| Formula | Symmetry | Case | Method | Density of states N(E) averaged over approximately E_F ± 0.4 eV [states/eV per atom] | Spin polarisation in the vicinity of the Fermi level [%] | net μ_spin per cell [μB] | Largest atomic spin magnetic moment [μB] |
|---|---|---|---|---|---|---|---|
| FeCo₅Ga₂ | I4/mmm | Ge substitutional on Ga (GeGa), 1-in-8 replacement | DFT-r2SCAN | 0.568 | -43.00 | 43.22 | 3.083 |